DFT results

Crystal, Case, Functional, Remark, Result
"hexafluoroacetylacetone (enol) adsorbed on Ru(0001), with a full layer of H in fcc hollows", "coverage 0.99 per nm², intact", rev-vdW-DF2, not checked against measurements, "adsorption energy, negative when adsorption is favourable -0.52 eV"
"initially bare InP(110), after adsorbing 5.4 Cl per nm²", 1.47 nm² cell, r2SCAN+rVV10, "a rebuilt layer, which a real surface needn't reach", "mean QTAIM (Bader) atomic charge in the starting surface, surface P subsequently bonded to 1 added Cl -0.82 e; ⟨q_Bader⟩ after modification, surface P coordinated by 1 added Cl 0.26 e"
(2̄01) slab in vacuum with 10 cation layers cleaved from bulk θ-Al₂O₃ (space group C2/m), "indices based on a 11.8 × 2.9 × 5.6 Å unit cell, bare surfaces", r2SCAN+rVV10, not checked against measurements, "surface energy σ (mean of both faces) 1.64 J/m²; energy relative to the bulk α (corundum, R-3c) phase 286.6 meV per cation; energy of the crystal that it was cut from relative to the bulk α (corundum, R-3c) phase 76.9 meV per cation; magnitude of the vacuum-level offset between the two faces 0.00 eV"
gaseous CHCCHCHCCH, "p = 10 Pa, p(N₂) = 100 Pa", unimolecular rate theory on PBE0-D3(BJ), the same calculation in ωB97M-V missed its lab check on main-group rates; faster routes may be missing, "upper-limit log10 k_tot (k_tot in s⁻¹), single-step unimolecular dissociation, all channels, 100 °C -39.0; upper-limit log10 k_tot (k_tot in s⁻¹), single-step unimolecular dissociation, all channels, 200 °C -27.0; upper-limit log10 k_tot (k_tot in s⁻¹), single-step unimolecular dissociation, all channels, 300 °C -19.1; upper-limit log10 k_tot (k_tot in s⁻¹), single-step unimolecular dissociation, all channels, 400 °C -13.6; minimum possible temperature for the overall single-step unimolecular decomposition rate to reach 0.01 s⁻¹ 790 °C"
gaseous NHBr2, -, PBE0-D3(BJ), -, distance from the central N to the ligand H atom 1.019 angstrom; distance from the central N to the ligand Br atom 1.891 angstrom; intrinsic atomic orbital (IAO) charge of the central N atom -0.56 e; QTAIM charge on the central N -0.69 e
diamond (C), "iron interstitial defect (Feᵢ), q = -1, 1 unpaired spin, defect density 1e20 cm⁻³, without phonon-carrier scattering", r2SCAN + T-matrix and Boltzmann transport, "this method missed its lab check on dopants that give free carriers; leaves out scattering by the defect's spin or reorientation; rough, as its spin state depends on the k-points", phonon thermal conductivity k_ph at room temperature for a Casimir length of 20 nm 52.0 W/(m K); phonon thermal conductivity k_ph at room temperature for a Casimir length of 100 nm 109 W/(m K); phonon thermal conductivity k_ph at room temperature for a Casimir length of 1000 nm 160 W/(m K)
decomposition of surface-bound WHCl₅ to surface-bound WCl₅ and hydrogen adatom on W(110), -, harmonic transition-state theory on optB88-vdW//rev-vdW-DF2, the same calculation in rev-vdW-DF2 missed its lab check on barriers; the saddle is mainly another motion than the bond's breaking, log10 of the backward rate constant in site⁻¹ s⁻¹ at 300 °C and unit coverages 1.4
single W adatom on Mo(110) covered by one pseudomorphic Ta layer, -, r2SCAN+rVV10, not checked against measurements; the added element's arrangement is assumed, minimum activation energy for surface diffusion by hopping 0.600 eV